crystal; space group; case; theory; remark; result
cubic Y₂O₃; -; (N_O–N_O) defect complex, charge +2, spin 1, about C2 symmetry, nucleus: O with 4 Y at 2.20 to 2.35 Å, 4.61 Å from the atom with the most spin, mean of 2 alike; DD-PBE0 on HSE06 geometries; -; "isotropic ¹⁷O hyperfine constant A_iso -1.01 MHz; axial component of the ¹⁷O hyperfine tensor, (A∥ − A_iso)/2 -0.34 MHz; C_Q(¹⁷O) -0.80 MHz; N↑ − N↓ in the atom's Voronoi cell 0.004 electrons"
Ge; -; (Va_Ge–Sb_Ge) defect complex, at the measured lattice, charge -1, spin 1, about C3v symmetry, nucleus: Ge with 3 Ge at 2.48 to 2.50 Å, with the most spin, mean of 3 alike; HSE06; "the ground state is unsure; probably depends on the cell's size; the isotropic part lacks core polarization"; "a_iso(⁷³Ge) -85.8 MHz; b(⁷³Ge) (hyperfine tensor with A∥ = a + 2b) -5.03 MHz"
monoclinic (P21/c) ZrO2 with Tb on 12.5% of the cation sites and compensating vacancies on 3.12% of the O sites; -; stress-free, one quasi-random Zr28Tb4O62 cell; HSE06; not checked against measurements; "smallest pseudocubic lattice constant 5.197 Å; intermediate pseudocubic lattice constant 5.229 Å; longest pseudocubic lattice constant 5.350 Å"
near-interface H_i at the GaN(0001)/HfO₂ interface; -; 2.5 Å into the GaN from interface 1, the Ga face, (0001), of GaN against HfO2, bonded to 1 N at charge +1, bonded to 3 Ga at charge -1; HSE06; "one site in one model; one charge is only metastable; this method missed its lab check; includes rebonding"; "trap energy E_T − E_v in GaN band-edge reference, vertical transition 0 → +1 -0.01 eV; reorganisation energy released in charge state +1 after vertical charge transition from 0 3.80 eV; 1D configuration coordinate offset ΔQ, charge states +1/0 3.3 amu^½ Å"
gaseous VCl3(NiPr2)⁻; -; triplet, anion of: trichloro(diisopropylamido)vanadium; ωB97X-D3(BJ); -; zero-point energy 5.418 eV
gaseous CH3Br; -; name: bromomethane; binary-encounter-Bethe (BEB) theory on G0W0 levels//ωB97X-D3(BJ); not checked against measurements; energy of the electron-impact ionisation cross-section maximum 65 eV
dissociative electron attachment to gas-phase WI₆ yielding I⁻ and WI₅; -; -; CCSD(T)//ωB97X-D3(BJ); "not checked against measurements; some of this molecule's thresholds have a large triples correction; the neutral has a lower form"; thermodynamic energy threshold E_thr at 0 K -2.40 eV
rhombohedral ZnInGaO₄; R3m; Br_O, ordered model, (1 Ga + 3 Zn)-coordinated O site, charge +1; HSE06; its small supercell probably lowers the symmetry; "on-site IFC of Br (softest axis) 8.4 eV/Å²; on-site IFC of Br (intermediate axis) 10.0 eV/Å²; largest eigenvalue of the on-site force-constant matrix of Br 10.1 eV/Å²"